{"compound": "ditungsten nitride (W2N)", "space_group": "I41/amd, no. 141", "method": "r2SCAN", "remark": "not checked against measurements", "bulk ballistic conductance per unit area along [100] at 300 K [×10¹⁵ S/m²]": 0.879}
{"compound": "layered hexagonal (held flat) Al0.75Sc0.25N with Si on 2.08% of the cation sites and C on 2.08% of the anion sites", "system": "stress-free, one quasi-random Al35Sc12SiCN47 cell", "method": "r²SCAN+rVV10", "Bader charge of Al (average) [e]": 2.51, "Bader charge of Sc (average) [e]": 1.88, "Bader charge of Si (average) [e]": 3.09, "Bader charge of N (average) [e]": -2.35, "Bader charge of C (average) [e]": -3.12}
{"compound": "wurtzite GaN", "space_group": "P63mc", "system": "In on Ga's site next to interstitial H, net spin 1 μB at charge 0 and 0 μB at charge -1, in a metastable form at charge 0", "method": "r²SCAN + one-dimensional multiphonon theory with HSE06 coupling", "remark": "one charge is never the lowest (negative U); the pair isn't bound at some charges; from an extrapolated curve; other routes probably dominate; such values missed their lab check badly, and real capture can be far faster", "hole-capture cross section of the -1 charge state at 300 K, direct multiphonon process [cm²]": 6.5e-17}
{"compound": "α-cristobalite SiO2(101) with 4.9 single silanols per nm²", "system": "band of the antisymmetric Si-O stretch of O bonded to two Si (one mode per cell) at the reacting site before the step O-SiMe3* + MoO2Cl2 → O-MoO2Cl* + SiMe3Cl (earlier: SiMe3(NMe2) binds at O-H and loses NMe2 as HNMe2), 1.6 nm² cell", "method": "PBEsol", "average length of the stretching bonds [angstrom]": 1.637}
{"compound": "reaction Mo(PhEt)2* → Mo(PhEt)* + PhEt* on Mo(110) precovered with 9.1 CO per nm²", "system": "1.75 nm² cell, PhEt: ethylbenzene", "method": "r²SCAN+rVV10//rev-vdW-DF2", "remark": "the same calculation in rev-vdW-DF2 missed its lab check on clean surfaces' barriers; includes a transfer of charge that depends on the cell, and is probably overstated; the path may rise further; only an estimate, as no saddle converged", "activation barrier relative to the adsorbed reactant [eV]": 0.97}
{"compound": "wurtzite beryllium oxide", "system": "Sr substituting for Be", "method": "r2SCAN", "d_min(Sr–O), q = +1 [angstrom]": 2.14, "Sr displacement from the ideal lattice site, charge state +1 [angstrom]": 0.11, "d_min(Sr–O), q = -2 [angstrom]": 2.14, "Sr displacement from the ideal lattice site, charge state -2 [angstrom]": 0.07}
{"compound": "ruthenium (Ru)", "space_group": "P63/mmc, no. 194", "system": "ordered alloy with silver at a site fraction x = 1/16 on the ruthenium sublattice, neutral Ru15Ag cell of symmetry P-6m2, in tension along [0001], other stresses relaxed", "method": "r2SCAN", "remark": "run without spin, though a magnetic state lies lower at the highest stress", "strain energy at 1% tensile strain [meV per atom]": 2.1, "strain energy at 2.5% tensile strain [meV per atom]": 12.8, "strain energy at 5% tensile strain [meV per atom]": 48.4, "strain energy at 7.5% tensile strain [meV per atom]": 101.1, "strain energy at 8.8% tensile strain [meV per atom]": 131.4, "strain energy at 10% tensile strain [meV per atom]": 162.9}
{"compound": "restructured amorphous Si3N4 with fluorine and NH", "system": "one impact of a neutral 35 eV Ar atom, incident along the normal, aimed at a point 0.1 Å from the highest Si atom, on a line that passes 0.69 Å from F 0.6 Å above the top and 0.10 Å from Si 0.8 Å below the top, slab at 0 K, at the moment of the greatest force on the projectile", "method": "RPBE on r²SCAN geometries", "remark": "not checked against measurements; one trajectory, not a mean; a learned potential made the glass", "potential energy with respect to the substrate at rest and the projectile at infinite separation [eV]": 10.89}
{"compound": "GaSb:Te (F-43m, N_Te = 5.5×10²⁰ cm⁻³, 3.12% of Sb sites)", "system": "periodic array of neutral dopants, at the undoped r2SCAN+rVV10 lattice, no spin-orbit coupling", "method": "LAK on r²SCAN geometries", "remark": "not checked against measurements", "doped-to-undoped band velocity ratio at the Fermi surface, corrected for supercell band folding": 0.97, "spectral weight retained by the unfolded band at E_F [%]": 91, "Te band character at E_F [%]": 3.7, "host band weight on the substitution site before doping (at the Fermi surface) [%]": 1.6}
{"compound": "monoclinic ZrO2", "space_group": "P21/c", "system": "Cl on O's site next to interstitial H, charge -1, spin 1/2, on the O site with 3 Zr at a mean 2.09 Å, about C1 symmetry, nucleus: Zr with 7 O at 2.05 to 2.28 Å, 3.17 Å from the atom with the most spin", "method": "r²SCAN on HSE06 geometries", "net spin within the atom's Voronoi cell [electrons]": 0.123}
{"compound": "elementary step RhCl(CO)2* → RhCl(CO)* + CO* on RhAl(110) (Al/Rh termination) precovered with 5.9 Cl per nm²", "system": "1.01 nm² cell", "method": "RPBE//rev-vdW-DF2", "E_TS relative to the gas-phase reactant [eV]": 0.44, "E_TS(covered) − E_TS(clean), both relative to the gas phase [eV]": 2.11}
{"compound": "bixbyite indium oxide", "space_group": "Ia-3, no. 206", "system": "complex formed by an O self-interstitial and Ga substituting for In, charge +1, spin 1/2, on the In site with 6 O at a mean 2.19 Å, about C1 symmetry, nucleus: In with 5 O at 2.07 to 2.20 Å, 2.96 Å from the atom with the most spin", "method": "HSE06", "¹¹⁵In nuclear quadrupole coupling constant [MHz]": -141, "EFG asymmetry (V_xx − V_yy)/V_zz": 0.82, "net spin within the atom's Voronoi cell [electrons]": 0.002, "d contribution to the site's PAW-sphere spin magnetisation [electrons]": 0.003}
{"compound": "MoP", "space_group": "P-6m2", "system": "Ta migration by the interstitial mechanism", "method": "PBEsol on r²SCAN geometries", "remark": "not checked against measurements", "E_m in the (001) plane [eV]": 1.30, "E_m (3D), upper bound [eV]": 1.75, "solution energy at the highest saddle point, relative to bulk Ta [eV]": 8.37, "energy cost of the true interstitial over the most stable form, where it replaces a host atom on its site [eV]": 0.34, "E_m for the direct interstitial mechanism, solute never residing on a host site [eV]": 0.96}
{"compound": "amorphous Ga-Zn oxide (Ga:Zn = 1:5)", "system": "O atom (bonded to 4 Zn; 3.54 Å from the defect) at an O vacancy (charge +2; the missing O was bonded to 1 Ga and 2 Zn; nearest metals Zn at 2.2 Å, Zn at 2.3 Å, Ga at 2.7 Å, Ga at 3.1 Å and Zn at 3.3 Å)", "method": "HSE06 on r²SCAN geometries", "remark": "such values missed their lab check; a learned potential made the glass; includes a lasting rearrangement of the glass", "oxygen-17 quadrupolar coupling C_Q [MHz]": 2.56}
{"compound": "surface step WOF4* + H* → WOF3* + HF* on Si-terminated tetragonal WSi2(112) with 7.2 H per nm² already adsorbed", "system": "1.24 nm² cell", "method": "harmonic transition-state theory on optB88-vdW//rev-vdW-DF2", "remark": "the same calculation in rev-vdW-DF2 missed its lab check on clean surfaces' barriers; the layer rearranges into a higher form than its reference, and a lower one may exist; may be too fast, as any rise to the separated fragments isn't counted", "log10 k_fwd (s⁻¹ per site, unit coverages) at 200 °C": -2.0, "log10 k_fwd (s⁻¹ per site, unit coverages) at 300 °C": 0.7, "log10 k_fwd (s⁻¹ per site, unit coverages) at 400 °C": 2.6}
{"compound": "one Ge interstitial in carbon-doped oxide (SiCOH) with one in four bridges being CH2", "system": "charge +1, Fermi level at mid-gap, mean over cells' lowest sites", "method": "PBEsol on r²SCAN geometries", "remark": "not checked against measurements; the glass is a bond-switching model", "solution energy relative to bulk Ge [eV]": 3.30, "incorporation energy relative to an isolated Ge atom [eV]": -0.85}